Simulation summary

Formula & Symmetry & measured & Theory & Result \\
\hline
NaLiZn$_3$O$_4$ (sodium lithium zinc oxide) & Cm & - & DFT (r2SCAN) & energy of formation -1.7 eV/atom \\
Th-Tl compound ThTl$_3$ & Pm$\bar{3}$m & band gap = 0 eV (a metal, no gap) & DFT (r2SCAN) & calculated band gap 0.0 eV \\
TiRu$_6$P$_4$ (titanium ruthenium phosphide) & P$\bar{6}$m2 & - & DFT (r2SCAN) & root-mean-square Fermi velocity 3.13 10⁵ m/s; plasma frequency along a 1.76 eV; plasma frequency along b 1.76 eV; plasma frequency along c 3.99 eV \\
Ru-Rh compound Ru$_5$Rh$_3$ & Pmm2 & - & DFT (r2SCAN) & phonon-limited resistivity at 300 K along the best direction in r2SCAN, with any correction for spin-orbit coupling 10.09 μΩ cm \\
Na-Hg-In compound NaHg$_2$In$_2$ & I4/mmm & - & DFT (r2SCAN) & net moment 0.0 μB/atom \\
Hf2Ta2Rh & I4/mmm & - & DFT (r2SCAN) & width of the hyperbolic range of photon energy 0.00 eV; chroma C* 3; lightness L* 77.9; redness a* 3; yellowness b* 0.0; least plasma energy over polarisations 2.93 eV \\
defect chalcopyrite CdGa2Se4 & I-4 & - & r2SCAN+rVV10 & energy of formation -0.7 eV/atom \\
ZrGe4O10 & P-1 & - & DFT (r2SCAN) & volume 10 Å³/atom \\